First-principles data

At the HSE06-D3//r²SCAN+rVV10 level, HCHO on Si(100)(2×1) with a single OH and a single H on each dimer, the OH groups aligned on one side of the row (coverage 0.85 per nm², intact) (remark: not checked against measurements; at best metastable, as a reacted form is lower in r2SCAN+rVV10) shows a binding energy to the surface (negative if bound) of -0.50 eV. According to ωB97X-D3(BJ), gaseous AlCl2(OH)⁺ (doublet, cation of: dichloro(hydroxo)aluminium) has a distance from the aluminum centre to a ligand chlorine atom of 2.121 Å, an Al–O distance of 1.613 Å, a Cl–Al–Cl angle of 80 °, a smallest ∠(Cl–Al–O) of 136 ° and a max. bond angle Cl-Al-O of 145 °. At the HSE06 ΔSCF on r²SCAN geometries level, substitutional Mg on the Zn site adjacent to Ga on the Zn site in monoclinic InGaZnO₄ (P2/m, #10) (Ga and Zn ordered in rows, charge +1, atom: Mg with 5 O at 1.96 to 2.20 Å, part of the defect) (remark: such values missed their lab check, which had only other elements; the frozen core may make Mg's shifts 10 to 20% too large) shows a Mg 2p XPS chemical shift vs. Mg on the Zn site (q = 0) of 0.37 eV. At the HSE06-D3(BJ)//r²SCAN+rVV10 level, the reaction O-H* + MoCp2H2 → O-MoH(C5H5)2* + H2 (MoCp2H2 = bis(cyclopentadienyl)dihydridomolybdenum) on amorphous Al₂O₃ with 7.2 OH/nm² (1.11 nm² cell) (remark: not checked against measurements; one patch of a glass that a learned potential made; the slab has a lower form) shows a ΔE, separated reactants → separated products of -0.05 eV. According to HSE06, oxygen vacancy near the Al₂O₃/GaN(0001) interface (3.2 Å into the amorphous Al2O3 from interface 2, the N face, (000-1), of GaN against Al2O3, at a site bonded to 3 Al) (remark: one site in one model; includes a wider rearrangement of the stack; not converged with the cell's size; a lower structure may be missing; this method missed its lab check) has a spacing of the (q/q−1) and (q+1/q) charge transition levels, U_eff = ε(q/q−1) − ε(q+1/q), at q = +1 of 0.35 eV. At the HSE06 level, Sc9Ni5Ge8 (Immm) (r2SCAN structure, axes a < b < c) shows a product of bulk resistivity and electron mean free path for current along a, with constant mean free path of 14.3 ×10⁻¹⁶ Ω m², a product of bulk resistivity and electron mean free path for current along b, with constant mean free path of 36.3 ×10⁻¹⁶ Ω m², a c-axis ρ₀λ figure of merit in the constant-mean-free-path approximation of 58.6 ×10⁻¹⁶ Ω m² and a ρ·λ (constant-MFP model, with ρ taken as 3/Tr σ) of 26.1 ×10⁻¹⁶ Ω m². According to detailed balance with unit sticking on r²SCAN+rVV10//rev-vdW-DF2, surface-bound TaI₅ on silicon-terminated TaSi₂(101̄2) (remark: the same calculation in rev-vdW-DF2 missed its lab check on binding energies; some starts fell apart, so it may be short-lived) has a log10 of the desorption rate constant in s⁻¹ at 200 °C of -11.8, a log10 of the desorption rate constant in s⁻¹ at 300 °C of -6.7 and a log10 of the desorption rate constant in s⁻¹ at 400 °C of -3.1. According to LDA on r²SCAN+rVV10 geometries, a vacuum-separated HfO₂ (010) slab containing 6 cation planes and constructed from the non-centrosymmetric orthorhombic structure (space group Pca2_1) (polar axis c, in-plane lattice relaxed, with areas as cut, bare) (remark: not checked against measurements) has a specific surface energy (mean of both faces) of 2.13 J/m², a ΔE vs. bulk monoclinic (P21/c) of 631.0 meV per cation, an E(parent bulk) − E(monoclinic P21/c bulk) of 48.6 meV per cation and an abs. face-to-face vacuum-level offset of 0.00 eV. At the ωB97M-V//ωB97X-D3(BJ) level, the gas-phase dissociation Cu(acac)(CO)⁻ → Cu(acac)⁻ + CO (acac: acetylacetonato) (remark: not checked against measurements; the ion is at best metastable) shows a reaction energy for dissociation at 0 K of 1.07 eV. According to transition-state theory on optB88-vdW//r²SCAN+rVV10, the reaction TaCl5 → TaCl4* + Cl* at a full inhibitor layer of aniline (bound by aniline → C6H6N* + ½ H2; 2.0 per nm²), less one molecule per cell, on clean W(110) (1.48 nm² cell, gas at 10 Pa) (remark: not checked against measurements; the inhibitors move aside, over an unknown barrier; with estimated vibrations) has an Arrhenius activation energy referenced to the adsorbed state at 400 °C of 0.10 eV, a base-10 logarithm of the unimolecular rate constant from the adsorbed state in s⁻¹ at 400 °C of 12.5, a log10(k_−1/s⁻¹) for the reverse step at 400 °C of 12.7 and a log10 of the site-normalised forward rate (s⁻¹) at 400 °C, reverse step neglected of 4.0. At the harmonic transition-state theory on RPBE//rev-vdW-DF2 level, the reaction W(C6H6)* → W* + C6H6* on Si-terminated tetragonal WSi2(112) (remark: only an estimate, as no saddle converged) shows a base-10 logarithm of the forward reaction rate constant in s⁻¹ at 200 °C of -5.4, a base-10 logarithm of the forward reaction rate constant in s⁻¹ at 300 °C of -2.2, a base-10 logarithm of the forward reaction rate constant in s⁻¹ at 400 °C of 0.1 and a log₁₀(k_−1/s⁻¹), reverse step, per site with θ = 1 for each reacting adsorbate, T = 300 °C of 13.1. At the ωB97X-D3(BJ) level, gaseous RhCl⁻ (doublet, anion of: rhodium monochloride) shows a zero-point energy of 0.017 eV and a harmonic vibrational frequency of 267 cm^-1. According to PBE0-D3(BJ)//ωB97X-D3(BJ), the gas-phase dissociative ionization e⁻ + SiH2(OEt) → SiH2 + OEt⁺ (rearranged) + 2 e⁻ (remark: not checked against measurements) has a thermochemical threshold at 0 K of 10.11 eV. At the harmonic transition-state theory on RPBE//rev-vdW-DF2 level, the dehydrogenation of Hacac* to acac* and H* over Co(0001) (Hacac: acetylacetone (enol), acac: acetylacetonate) shows a log₁₀(k_−1/s⁻¹), reverse step, per site with θ = 1 for each reacting adsorbate, T = 300 °C of 2.6 and a log10 γ at 300 °C, γ = reaction probability per gas-surface collision of -18.1. According to LDA, polar o-Hf₀.₅Zr₀.₅O₂ with 6.25% of the cations replaced by Fe and 1.56% of the O sites left vacant as compensation (stress-free, one quasi-random Hf15Zr15Fe2O63 cell, single domain, axis 1 the long one and 3 along the polarization as counted from fluorite) (remark: not checked against measurements) has an elastic constant C11 of 360 GPa, an elastic constant C22 of 379 GPa, an elastic constant C33 of 375 GPa, an elastic constant C23 of 126 GPa, an elastic constant C13 of 110 GPa and an elastic constant C12 of 142 GPa. According to HSEsol, an O vacancy defect adjacent to substitutional Al on the Sn site in rutile SnO₂ (P4₂/mnm, #136) (in its lowest form at each charge) (remark: the supercell may bias an open shell's anisotropy; not checked against measurements) has a lowest principal value of the defect elastic dipole, q = +2, Fermi energy at the valence-band maximum (expansion positive) of -21.3 eV, a middle of the three eigenvalues of the elastic dipole P, charge state q = +2, Fermi level pinned at the VBM, P > 0 for expansion of -6.6 eV and a largest elastic dipole eigenvalue at charge +2, Fermi energy at the valence-band maximum (positive if the lattice expands) of 7.6 eV. According to PBE0-D3(BJ), gaseous GaCl3(CO) has a dipole moment of 2.79 D, a highest occupied molecular orbital eigenvalue, ε_HOMO of -9.13 eV, a calculated energy difference between the LUMO and the HOMO of 6.61 eV, an E_ZPE of 28.4 kJ mol⁻¹, a S°(298 K) of 393 J/(mol K) and a harmonic wavenumber of the most intense infrared absorption of 445 cm^-1. At the vdW-DF2 level, atomic Br adsorbed on bare Rh(111) (coverage 1.01 per nm²) shows a shortest bond from adsorbate Br to surface Rh of 2.67 Å. According to optB88-vdW//rev-vdW-DF2, the reaction SiH3N(CH3)2* → SiH2N(CH3)2* + H* on Co/Si-terminated CoSi(100) precovered with 1.3 iPr-amd per nm² (1.56 nm² cell, iPr-amd: N,N'-diisopropylacetamidinate) (remark: the same calculation in rev-vdW-DF2 missed its lab check on clean surfaces' barriers) has a saddle-point energy with respect to the gaseous reactant of -1.12 eV. According to HSE06-D3(BJ)//r²SCAN+rVV10, the etch step (*Ge)(*Si)SiF2 + HF(g) → (*Si)SiF3 + *GeH (HF breaking the Si-Ge back bond; once the site has reacted with 1 HF) on Si₀.₅Ge₀.₅(100) (2×1) reconstruction with one H on each atom of the dimers (at a site where one Si atom starts bonded to F at 1.60, F at 1.60, Si at 2.35, Ge at 2.38 Å, 1.22 nm² cell) (remark: r2SCAN+rVV10 missed its lab check on barriers; one random arrangement of the alloy) has a barrier height measured from the adsorbed state of 1.52 eV, an ETS − E_separated reactants of 1.38 eV, a reverse barrier of 2.27 eV and an effective barrier, defined as the largest rise from any state to a later state of 1.52 eV. According to PBEsol, perovskite BaTiO3 with 1 Ge for Ti in 8 formula units (stress-free, space group R3m, pseudocubic axes a ≤ b ≤ c) (remark: not checked against measurements) has an a of 3.974 Å, a unit-cell dimension b of 3.974 Å, a c-axis lattice constant of 3.974 Å, a volume per formula unit of 62.77 Å³, an average cation–anion–cation bond angle between linked octahedra of 174.4 ° and a maximum angular distortion of the unit cell from 90° of 0.1 °. At the r2SCAN level, a Ga atom (bonded to 4 O at 1.83 to 1.94 Å) in amorphous indium gallium zinc oxide with an atomic ratio of In:Ga:Zn = 2:2:1 (defect-free, quenched sample 7) (remark: such values missed their lab check; a learned potential made the glass) shows a ⁷¹Ga quadrupole coupling constant (C_Q) of 20.0 MHz and an EFG asymmetry parameter η of 0.52. At the r²SCAN + a Boltzmann size-effect model level, CaPd2P2 (I4/mmm) ((111) top surface, current in that plane and perpendicular to [1-10], single crystal with fully diffuse surfaces) (remark: not checked against measurements; its bulk resistivity comes from a calculation that missed its lab check) shows a resistivity of a 5 nm wide square wire at 295 K of 29.0 μΩ·cm, a resistivity of a 10 nm wide square wire at 295 K of 20.8 μΩ·cm and a resistivity of a 20 nm wide square wire at 295 K of 16.8 μΩ·cm. According to r2SCAN, an In atom (bonded to 5 O; 3.55 Å from the defect) at an O vacancy (charge 0; the missing O was bonded to 1 In, 1 Ga and 1 Zn; nearest metals Ga at 1.5 Å, In at 1.7 Å, Zn at 2.3 Å, In at 3.2 Å and Zn at 3.4 Å) in amorphous indium gallium zinc oxide with an atomic ratio of In:Ga:Zn = 4:2:3 (remark: such values missed their lab check, which had only other elements; a learned potential made the glass) has a quadrupole coupling constant C_Q of ¹¹⁵In of 190 MHz and an EFG asymmetry parameter η of 0.80. According to detailed balance with unit sticking on optB88-vdW//rev-vdW-DF2, AlHI2 adsorbed on Al-terminated Al3Ta(110) (remark: the same calculation in rev-vdW-DF2 missed its lab check on binding energies) has a log10 of the desorption rate constant in s⁻¹ at 200 °C of -8.0, a log10 of the desorption rate constant in s⁻¹ at 300 °C of -3.6 and a log10 of the desorption rate constant in s⁻¹ at 400 °C of -0.5. At the RPBE//PBE0-D3(BJ) level, the gas-phase reaction SiCl3OCH(CH2N(CH3)2)(CH3) → CH3N(CH3)CH2C(CH3)O + SiHCl3 (remark: the same calculation in ωB97M-V missed its lab check on main-group barriers) shows an activation enthalpy at 298 K (one step) of 237.5 kJ mol⁻¹. According to rev-vdW-DF2, As in place of one N atom in the top plane of the N-terminated ε-TaN(10-11) surface (As relaxes off the site) (remark: this method missed its lab check on pure metals; metastable, as the impurity lies lower away from the site) has a substitution energy (As taken from gaseous AsH3 minus 3/2 H2, N returned to gaseous NH3 minus 3/2 H2) of -0.43 eV and an energy change on moving the impurity to this site from an equivalent site 4.8 Å below the surface of -5.10 eV. According to RPBE + transition-state theory with r²SCAN vibrations, the silicon adatom on the mixed rhodium–silicon termination of MnP-type RhSi(010) (ideal cut) (remark: the same calculation in r2SCAN missed its lab check on pure metals' adatoms) has a log10 D_defect (cm²/s) at 300 °C, ∥ [100] of -10.7, a lg(δD) for surface mass transport parallel to [100], δD in cm³/s, T = 100 °C, stoichiometric crystal of -27.3, a lg(δD) for surface mass transport parallel to [100], δD in cm³/s, T = 300 °C, stoichiometric crystal of -21.3 and a lg(δD) for surface mass transport parallel to [100], δD in cm³/s, T = 400 °C, stoichiometric crystal of -19.7. At the RPBE//rev-vdW-DF2 level, the reaction Rh(Me-amd)* + H* → Rh* + HMe-amd* on Al/Rh-terminated RhAl(110) (HMe-amd: N,N'-dimethylacetamidine, Me-amd: N,N'-dimethylacetamidinate) (remark: this method puts whole depositions too far uphill) shows a reaction energy with each species adsorbed separately of 0.51 eV. At the rev-vdW-DF2 level, cyclo-C(CF₃)CHC(CF₃)OSiHO adsorbed on Ir(211) shows an intra-adsorbate Si–H bond length of 1.48 Å. At the HSE06 on r²SCAN geometries level, an O atom (bonded to 2 Ga and 1 Zn; 3.09 Å from the defect) at an O vacancy (charge 0; the missing O was bonded to 1 Ga and 2 Zn; nearest metals Zn at 1.4 Å, Ga at 1.5 Å, Zn at 2.2 Å, Ga at 3.2 Å and Ga at 3.5 Å) in a-GaZnO (Ga:Zn = 1:2) (remark: such values missed their lab check; a learned potential made the glass) shows a ¹⁷O NMR quadrupolar coupling parameter C_Q of 4.21 MHz. At the scalar-relativistic r²SCAN level, a neutral Br atom interacting with a neutral Cs atom in vacuum (lowest electronic state found, the interaction energy over the bare nuclei's repulsion) (remark: not checked against measurements) shows a screening function at an interatomic distance of 1.3 Å of 0.00383, a screening function at an interatomic distance of 1.4 Å of 0.00289, a screening function at an interatomic distance of 1.5 Å of 0.00217, a screening function at an interatomic distance of 1.6 Å of 0.00163, a screening function at an interatomic distance of 1.8 Å of 0.000860 and a screening function at an interatomic distance of 2 Å of 0.000357.